Compound & Case & Functional & Remark & Result \\
\hline
O-precovered Ru(0001) (0.25 ML, hcp sites, 2×2) & surface Ru atom (bonded to O and 9 Ru, and to Br of the adsorbate; 1.2 Å below the adsorbate-free surface's top heavy atom; one of 3 alike) beside intact adsorbed HfBr4, coverage 0.99 per nm² & PBEsol ΔSCF on r2SCAN+rVV10 geometries & its lab check passed, but had no case like this; partly dissociated, with a bond stretched by over 18%; a bond of the surface opens & Ru 3d5/2 core-level binding energy relative to EF (calibrated against one experimental peak) 280.08 eV; binding energy offset of the ruthenium 3d5/2 photoemission peak from the substrate's own peak 0.08 eV \\
bare RuAl(110) & surface Ru atom (bonded to 6 Al and 4 Ru, and to O of the adsorbate; 0.1 Å above the adsorbate-free surface's top heavy atom; one of 2 alike) beside reacted N2O (split into N2 (on Ru) and O (on Al and Ru)), coverage 1.00 per nm² & r2SCAN ΔSCF on r2SCAN+rVV10 geometries & its lab check passed, but had no case like this; its calibration, in a metal, may not carry over; other products may be lower & Ru 3d5/2 core-level binding energy relative to EF (calibrated against one experimental peak) 279.06 eV \\